Calculated properties

BaRuIrGe2 [I-4m2], (100) surface, 17.1 Å film by r2SCAN meta-GGA => E_surf 1.46 J/m²
AlAuHf [P6₃/mmc, #194], (11-20) face, 6.7 Å thick by PET-OMat-S (machine-learned potential) => E_surf 1.50 J/m²
CoRu₂Mo [P-6m2, #187], (11-20) face, 5.4 Å thick by r2SCAN meta-GGA => E_surf 2.66 J/m²
SnAu [Pnma, #62], (100) face, 13.0 Å thick by TM (remark: doubtful: it includes the strain energy of another functional's geometry) => E_surf 0.87 J/m²